Calculated properties

neutral F atom interacting with a neutral K atom in vacuum, lowest electronic state found, classical scattering, repulsive part of the potential, vs. center-of-mass energy; scalar-relativistic MP2 (remark: not checked against measurements); σMT(E = 100 eV): 2.22 Å²; σMT(E = 300 eV): 1.28 Å²; σMT(E = 1000 eV): 0.595 Å²; σMT(E = 3000 eV): 0.237 Å²
neutral Ga atom interacting with a neutral Ir atom in vacuum, lowest electronic state found, classical scattering, repulsive part of the potential, vs. center-of-mass energy; scalar-relativistic MP2 (remark: not checked against measurements); σMT(E = 100 eV): 4.52 Å²
an isolated pair of neutral Al and Ar atoms, lowest electronic state found, classical scattering by the repulsive part of the potential, by centre-of-mass energy; scalar-relativistic CCSD(T) (remark: not checked against measurements; less sure, as one determinant describes the pair poorly); σMT(E = 3000 eV): 0.305 Å²
neutral Se atom interacting with a neutral I atom in vacuum, lowest electronic state found, classical scattering, repulsive part of the potential, vs. center-of-mass energy; scalar-relativistic Hartree-Fock (remark: not checked against measurements); σMT(E = 100 eV): 5.28 Å²; σMT(E = 300 eV): 3.24 Å²; σMT(E = 1000 eV): 1.78 Å²; σMT(E = 3000 eV): 0.926 Å²
neutral He atom interacting with a neutral Pt atom in vacuum, lowest electronic state found, classical scattering, repulsive part of the potential, vs. center-of-mass energy; scalar-relativistic PBE0 (remark: not checked against measurements); σMT(E = 100 eV): 1.66 Å²; σMT(E = 300 eV): 0.908 Å²; σMT(E = 1000 eV): 0.401 Å²; σMT(E = 3000 eV): 0.161 Å²
an isolated pair of neutral Ru and Os atoms, lowest electronic state found, classical scattering by the repulsive part of the potential, by centre-of-mass energy; scalar-relativistic PBE0 (remark: not checked against measurements); σMT(E = 100 eV): 4.76 Å²; σMT(E = 300 eV): 3.28 Å²; σMT(E = 1000 eV): 1.97 Å²; σMT(E = 3000 eV): 1.12 Å²
an isolated pair of neutral V and Ni atoms, lowest electronic state found, classical scattering by the repulsive part of the potential, by centre-of-mass energy; scalar-relativistic CCSD(T) (remark: not checked against measurements; less sure, as one determinant describes the pair poorly); σMT(E = 100 eV): 3.00 Å²; σMT(E = 300 eV): 1.87 Å²; σMT(E = 1000 eV): 1.01 Å²; σMT(E = 3000 eV): 0.531 Å²
an isolated pair of neutral O and S atoms, lowest electronic state found, classical scattering by the repulsive part of the potential, by centre-of-mass energy; scalar-relativistic PBE0 (remark: not checked against measurements); σMT(E = 100 eV): 1.99 Å²; σMT(E = 300 eV): 1.17 Å²; σMT(E = 1000 eV): 0.483 Å²; σMT(E = 3000 eV): 0.192 Å²
neutral B atom interacting with a neutral Cd atom in vacuum, lowest electronic state found, classical scattering, repulsive part of the potential, vs. center-of-mass energy; scalar-relativistic PBE0 (remark: not checked against measurements); σMT(E = 100 eV): 2.48 Å²; σMT(E = 300 eV): 1.42 Å²; σMT(E = 1000 eV): 0.658 Å²; σMT(E = 3000 eV): 0.281 Å²
neutral Rh atom interacting with a neutral Pb atom in vacuum, lowest electronic state found, classical scattering, repulsive part of the potential, vs. center-of-mass energy; scalar-relativistic CCSD(T) (remark: not checked against measurements); σMT(E = 100 eV): 5.71 Å²; σMT(E = 300 eV): 3.75 Å²
neutral B atom interacting with a neutral Hg atom in vacuum, lowest electronic state found, classical scattering, repulsive part of the potential, vs. center-of-mass energy; scalar-relativistic ωB97M-V (remark: not checked against measurements); σMT(E = 100 eV): 2.73 Å²; σMT(E = 300 eV): 1.60 Å²; σMT(E = 1000 eV): 0.773 Å²; σMT(E = 3000 eV): 0.349 Å²
neutral Ca atom interacting with a neutral Rh atom in vacuum, lowest electronic state found, classical scattering, repulsive part of the potential, vs. center-of-mass energy; scalar-relativistic MP2 (remark: not checked against measurements; less sure, as one determinant describes the pair poorly; far from CCSD(T), as second order isn't enough); σMT(E = 100 eV): 3.74 Å²; σMT(E = 300 eV): 2.39 Å²; σMT(E = 1000 eV): 1.33 Å²; σMT(E = 3000 eV): 0.665 Å²
an isolated pair of neutral Sc and Mo atoms, lowest electronic state found, classical scattering by the repulsive part of the potential, by centre-of-mass energy; scalar-relativistic ωB97M-V (remark: not checked against measurements); σMT(E = 100 eV): 3.80 Å²; σMT(E = 300 eV): 2.40 Å²; σMT(E = 1000 eV): 1.32 Å²; σMT(E = 3000 eV): 0.652 Å²
neutral Cl atom interacting with a neutral Zn atom in vacuum, lowest electronic state found, classical scattering, repulsive part of the potential, vs. center-of-mass energy; scalar-relativistic r2SCAN (remark: not checked against measurements); σMT(E = 100 eV): 3.18 Å²; σMT(E = 300 eV): 1.87 Å²; σMT(E = 1000 eV): 0.985 Å²; σMT(E = 3000 eV): 0.470 Å²
an isolated pair of neutral As and W atoms, lowest electronic state found, classical scattering by the repulsive part of the potential, by centre-of-mass energy; scalar-relativistic PBE0 (remark: not checked against measurements); σMT(E = 100 eV): 4.71 Å²; σMT(E = 300 eV): 3.01 Å²; σMT(E = 1000 eV): 1.69 Å²; σMT(E = 3000 eV): 0.953 Å²
neutral Se atom interacting with a neutral Sn atom in vacuum, lowest electronic state found, classical scattering, repulsive part of the potential, vs. center-of-mass energy; scalar-relativistic r2SCAN (remark: not checked against measurements); σMT(E = 100 eV): 4.76 Å²; σMT(E = 300 eV): 3.04 Å²; σMT(E = 1000 eV): 1.71 Å²; σMT(E = 3000 eV): 0.893 Å²
neutral Ga atom interacting with a neutral Au atom in vacuum, lowest electronic state found, classical scattering, repulsive part of the potential, vs. center-of-mass energy; scalar-relativistic MP2 (remark: not checked against measurements); σMT(E = 100 eV): 4.70 Å²; σMT(E = 300 eV): 3.07 Å²
neutral S atom interacting with a neutral Tc atom in vacuum, lowest electronic state found, classical scattering, repulsive part of the potential, vs. center-of-mass energy; scalar-relativistic LDA (remark: not checked against measurements); σMT(E = 100 eV): 3.66 Å²; σMT(E = 300 eV): 2.31 Å²; σMT(E = 1000 eV): 1.18 Å²; σMT(E = 3000 eV): 0.573 Å²
neutral Ar atom interacting with a neutral Ta atom in vacuum, lowest electronic state found, classical scattering, repulsive part of the potential, vs. center-of-mass energy; scalar-relativistic PBE0 (remark: not checked against measurements); σMT(E = 100 eV): 4.31 Å²; σMT(E = 300 eV): 2.62 Å²; σMT(E = 1000 eV): 1.39 Å²; σMT(E = 3000 eV): 0.718 Å²
neutral P atom interacting with a neutral Re atom in vacuum, lowest electronic state found, classical scattering, repulsive part of the potential, vs. center-of-mass energy; scalar-relativistic LDA (remark: not checked against measurements); σMT(E = 100 eV): 3.90 Å²; σMT(E = 300 eV): 2.45 Å²; σMT(E = 1000 eV): 1.30 Å²; σMT(E = 3000 eV): 0.665 Å²
an isolated pair of neutral Fe and Zr atoms, lowest electronic state found, classical scattering by the repulsive part of the potential, by centre-of-mass energy; scalar-relativistic ωB97M-V (remark: not checked against measurements); σMT(E = 100 eV): 3.50 Å²; σMT(E = 300 eV): 2.31 Å²; σMT(E = 1000 eV): 1.34 Å²; σMT(E = 3000 eV): 0.698 Å²
neutral He atom interacting with a neutral Al atom in vacuum, lowest electronic state found, classical scattering, repulsive part of the potential, vs. center-of-mass energy; scalar-relativistic PBE0 (remark: not checked against measurements); σMT(E = 100 eV): 1.11 Å²; σMT(E = 300 eV): 0.450 Å²; σMT(E = 1000 eV): 0.133 Å²; σMT(E = 3000 eV): 0.0380 Å²
an isolated pair of neutral Ar and Mn atoms, lowest electronic state found, classical scattering by the repulsive part of the potential, by centre-of-mass energy; scalar-relativistic r2SCAN (remark: not checked against measurements); σMT(E = 100 eV): 3.21 Å²; σMT(E = 300 eV): 1.84 Å²; σMT(E = 1000 eV): 0.946 Å²; σMT(E = 3000 eV): 0.442 Å²
an isolated pair of neutral As and Cs atoms, lowest electronic state found, classical scattering by the repulsive part of the potential, by centre-of-mass energy; scalar-relativistic ωB97M-V (remark: not checked against measurements); σMT(E = 100 eV): 5.28 Å²; σMT(E = 300 eV): 3.23 Å²; σMT(E = 1000 eV): 1.76 Å²; σMT(E = 3000 eV): 0.918 Å²
neutral Nb atom interacting with a neutral Sn atom in vacuum, lowest electronic state found, classical scattering, repulsive part of the potential, vs. center-of-mass energy; scalar-relativistic MP2 (remark: not checked against measurements); σMT(E = 100 eV): 5.33 Å²
neutral Kr atom interacting with a neutral Te atom in vacuum, lowest electronic state found, classical scattering, repulsive part of the potential, vs. center-of-mass energy; scalar-relativistic Hartree-Fock (remark: not checked against measurements); σMT(E = 100 eV): 5.54 Å²; σMT(E = 300 eV): 3.37 Å²; σMT(E = 1000 eV): 1.84 Å²; σMT(E = 3000 eV): 0.957 Å²
an isolated pair of neutral Zr and Pb atoms, lowest electronic state found, classical scattering by the repulsive part of the potential, by centre-of-mass energy; scalar-relativistic ωB97M-V (remark: not checked against measurements); σMT(E = 100 eV): 5.77 Å²; σMT(E = 300 eV): 3.65 Å²; σMT(E = 1000 eV): 2.08 Å²; σMT(E = 3000 eV): 1.15 Å²
neutral F atom interacting with a neutral Mn atom in vacuum, lowest electronic state found, classical scattering, repulsive part of the potential, vs. center-of-mass energy; scalar-relativistic LDA (remark: not checked against measurements); σMT(E = 100 eV): 2.13 Å²; σMT(E = 300 eV): 1.22 Å²; σMT(E = 1000 eV): 0.616 Å²; σMT(E = 3000 eV): 0.270 Å²
an isolated pair of neutral Kr and W atoms, lowest electronic state found, classical scattering by the repulsive part of the potential, by centre-of-mass energy; scalar-relativistic ωB97M-V (remark: not checked against measurements); σMT(E = 100 eV): 5.11 Å²; σMT(E = 300 eV): 3.23 Å²; σMT(E = 1000 eV): 1.80 Å²; σMT(E = 3000 eV): 0.997 Å²
neutral Si atom interacting with a neutral Cr atom in vacuum, lowest electronic state found, classical scattering, repulsive part of the potential, vs. center-of-mass energy; scalar-relativistic CCSD(T) (remark: not checked against measurements; less sure, as one determinant describes the pair poorly); σMT(E = 300 eV): 1.80 Å²; σMT(E = 1000 eV): 0.825 Å²; σMT(E = 3000 eV): 0.371 Å²
an isolated pair of neutral Cs and Pb atoms, lowest electronic state found, classical scattering by the repulsive part of the potential, by centre-of-mass energy; scalar-relativistic r2SCAN (remark: not checked against measurements); σMT(E = 100 eV): 6.54 Å²; σMT(E = 300 eV): 4.15 Å²; σMT(E = 1000 eV): 2.39 Å²; σMT(E = 3000 eV): 1.33 Å²
neutral As atom interacting with a neutral Os atom in vacuum, lowest electronic state found, classical scattering, repulsive part of the potential, vs. center-of-mass energy; scalar-relativistic PBE0 (remark: not checked against measurements); σMT(E = 100 eV): 4.67 Å²; σMT(E = 300 eV): 3.05 Å²; σMT(E = 1000 eV): 1.72 Å²; σMT(E = 3000 eV): 0.967 Å²